Simulation summary

rhombohedral Ba₃AgBiO₆ (R-3c), (11-20)-oriented surface, Ba₂O₂ termination above Ba
functional: DFT (r2SCAN)
calculated surface gap: 1.72 eV

BiTiTaO6 (P-31c), (10-10) surface, ending in half a plane of Bi2O4 over TiTa
functional: DFT (r2SCAN)
calculated surface gap: 2.12 eV

Ba2ZnMoO6 (Fm-3m), (100) surface, ending in half a plane of Ba over O
functional: DFT (r2SCAN)
calculated surface gap: 2.34 eV

cubic Sr₂CoTaO₆ (Fm-3m), (1 1 1)-oriented surface, a half-occupied layer of Co termination above SrO₃
functional: r2SCAN+U
calculated surface gap: 1.57 eV

Sr2MnZrS5 (Cmc21), (130) surface, ending in 2 S over S
functional: DFT (r2SCAN)
calculated surface gap: 0.59 eV

Ba2ZnAs2 (Ibam), (011) surface, ending in As over Ba
functional: r2SCAN+rVV10
calculated surface gap: 0.88 eV

calcite-type indium borate, (10-17)-oriented surface, a half-occupied layer of InO₂ termination above BO
functional: DFT (r2SCAN)
calculated surface gap: 2.45 eV